First-principles data

Compound & Space group & System & Functional & Calculated smallest direct gap [eV] \\
\hline
CdZnTe2(11-20) & P3m1 & 6.8-Å-thick slab & HSE06@PBE & 2.580 \\
Zn2PBr & P3m1 & 2D sheet, 2 ML & r2SCAN+D3(BJ) & 0.366 \\